compound & space group & system & method & remark & result \\
\hline
Ga3Co2Mn (0 0 1) & P4/mmm, no. 123 & top layer half a layer of Mn, then Ga & r²SCAN & - & atom-projected moment m of the Mn atoms closest to the surface 4.00 μB \\
PdCa4O6 & R-3c, no. 167 & - & r²SCAN & - & ΔE_hull 0.0 meV atom⁻¹; cohesive energy per atom 5.22 eV atom⁻¹; mass per unit volume 4.33 g/cm3 \\
Ca3AsCl3 & Pm-3m, no. 221 & small electron polaron & r²SCAN+rVV10 & no self-trapped carrier was found & energy gain of the trapped state over the delocalized state 0.00 eV \\
C6H6O4 & P21/m & (10-2) surface, ending in half a plane of H over H (out of CH), C (out of C2O), O (out of H2O), O (out of C2H2O), C2H2 (out of C2H2O), 2 H (out of H2O), CO (out of C2O), C (out of CH), CO, half a plane of H and CO, from the bulk band edges & HSE & - & electron affinity (EA) 2.13 eV \\
ScOCl & Pmmn, no. 59 & - & r²SCAN+rVV10 & - & computed electronic band gap of a single layer 4.83 eV; computed smallest direct gap of the isolated layer 4.85 eV \\
cubic ZrBaO3 & Pm-3m, no. 221 & native O interstitial, growth conditions giving the lowest defect formation energy & r²SCAN with HSE06 band edges & further charges may be stable & formation energy E_f of the defect with charge 0 for a Fermi level at the top of the valence band 2.08 eV; formation energy E_f of the defect with charge -1 for a Fermi level at the top of the valence band 4.73 eV; formation energy E_f of the defect with charge -2 for a Fermi level at the top of the valence band 7.15 eV \\
RuP3 & P-1 & O on P's site, site 2i at 0.18 0.05 0.94 & HSE & further charges may be stable & (+/0) thermodynamic transition level above the valence band edge 1.19 eV; (+/0) thermodynamic transition level below the conduction band edge 0.74 eV \\
TbNaP2S6 (-1 1 2) & P-1, no. 2 & top layer half a layer of S, then half a layer of S and S & r²SCAN & - & outward relaxation of surface S atoms relative to the slab center -0.17 angstrom \\
GeAsSe (0 0 1) & Pnna, no. 52 & top layer 2 Se, then 2 As, from the bulk band edges & r²SCAN+rVV10 & - & E_vac − E_VBM 5.83 eV \\
Al4Co5Si (0 0 1) & P4/mmm, no. 123 & top layer half a layer of Si, then Co & r²SCAN & - & atom-projected moment m of the Co atoms closest to the surface 0.09 μB \\
SnNiTe (0 1 1) & Pmn2_1, no. 31 & top layer half a layer of Te, then Sn & r²SCAN & - & work function 4.39 eV \\
Ag2MgGeS4 & I-4 & (112) surface, ending in S over 2 S, from the bulk band edges & r²SCAN & - & E_vac − E_VBM 6.54 eV \\
alpha-GeSe & Pnma & As on Ge's site, in the growth that favours it most & r²SCAN+rVV10 with HSE06 band edges & - & formation energy E_f of the defect with charge +1 for a Fermi level at the top of the valence band 0.31 eV; formation energy E_f of the defect with charge 0 for a Fermi level at the top of the valence band 1.36 eV; formation energy E_f of the defect with charge -1 for a Fermi level at the top of the valence band 2.17 eV \\
Nb5Sr2O9 (1 0 1) & P4/mmm, no. 123 & top layer 2 O, then Nb2O2 and, on the other side, top layer SrNbO, then NbO & r²SCAN & - & mean surface energy γ 1.65 J/m²; mean direction-averaged surface stress (tensile positive) 1.6 N/m \\
UBa2Na2O2S4 & P-1, no. 2 & neutral S vacancy, 2i, frac. coords. 0.32 0.66 0.82, μ_S at the S-rich limit & r²SCAN & - & ΔEf 2.15 eV \\
AgK2Sb & Cmcm, no. 63 & Te replacing Sb, growth conditions giving the lowest defect formation energy & r²SCAN+rVV10 with HSE06 band edges & - & formation energy with the Fermi level at midgap 0.91 eV \\